First-principles data

Calculations on the initial uptake of tricarbonyl(2,3-dimethylbutadiene)ruthenium after the inhibitor butanal (100 Pa; a full layer wherever it stays) on bare TiN(100) versus amorphous Si3N4 with 4.3 NH2 and 4.3 NH per nm² (precursor at 10 Pa) with transition-state theory on r2SCAN+rVV10 (no better than guessing on published processes) (remark: this method missed its lab check on sticking probabilities; first steps on ideal surfaces, not a film's selectivity; one patch of a glass that a learned potential made; the limits are for a further step that takes 1 s or no time; the slab has a lower form; this approach missed its lab check on selectivity; uptake on TiN(100) is rough) yield a lower limit of log10 of the uptake rate on TiN(100) over that on Si3N4 (150 °C) of -19.7, a lower limit of log10 of the uptake rate on TiN(100) over that on Si3N4 (250 °C) of -16.5, a lower limit of log10 of the uptake rate on TiN(100) over that on Si3N4 (350 °C) of -14.4, a upper limit of log10 of the uptake rate on TiN(100) over that on Si3N4 (150 °C) of -18.2, a upper limit of log10 of the uptake rate on TiN(100) over that on Si3N4 (250 °C) of -15.2 and a upper limit of log10 of the uptake rate on TiN(100) over that on Si3N4 (350 °C) of -13.1.